Calculated properties

wurtzite-structure AlN containing 16.7 at.% beryllium and 16.7 at.% hafnium relative to total cations, fully relaxed, one Al$_{32}$Be$_8$Hf$_8$N$_{48}$ SQS, uniform switching through the layered hexagonal (P6_3/mmc) structure by HSE06 on r²SCAN+rVV10 geometries -> theoretical band gap (at the transition state) 1.9 eV